Ni_Al at the Σ5(310)[001] STGB in RuAl (CsCl structure), 1.18 solutes per nm² of boundary by DFT (PBEsol) (remark: not checked against measurements) -> most-stable-site segregation energy, bulk RuAl same-site reference, negative when bound -0.58 eV
bare Si0.5Ge0.5(100), with buckled dimers (p(2×2)), one impact of a neutral 50 eV Ar atom, incident at 75° from the normal, on a line that passes 1.98 Å from Ge at the top and 1.95 Å from Si 0.9 Å below the top, slab at 0 K, depths below the host's highest atom, negative above it by r2SCAN molecular dynamics (remark: one trajectory, not a mean) -> slab KE at t = 26.3 fs 0.49 eV, slab KE at t = 30.6 fs 0.58 eV, slab KE at t = 50.2 fs 0.69 eV, slab KE at t = 69.2 fs 0.93 eV, slab KE at t = 94.7 fs 0.67 eV, slab KE at t = 116 fs 0.62 eV